Calculated properties

Sc2Hf3Ge4 (P2_1/c) / r2SCAN+rVV10 / density: 8.91 g/cm³ / energy above competing phases: -2 meV/atom / cohesive energy: 5.83 eV/atom / states at Fermi level: 0.56 per eV per atom
Sb4As2S3 (P-3m1) / HSE06+D3 / net moment: 0.00 μB per atom
Ba3Ag11 (Immm) / r2SCAN / bulk modulus: 52 GPa
CdSb2O6 (P42/mnm) / HSE06 / net moment: 0.00 μB per atom
Mn6GeSi (P4/mmm) / r2SCAN / energy of the cheapest swap of two unlike atoms: 0.05 eV
Sr3YMg8(PO4)8 (P3) / PBE0 (remark: the magnetic order is undecided) / net moment: 0.02 μB per atom
GaGeS3 (P-31m) / r2SCAN+rVV10 / energy of formation: -0.49 eV per atom
MoS2 (P6_3/mmc) / HSE06+D3 / net moment: 0.00 μB per atom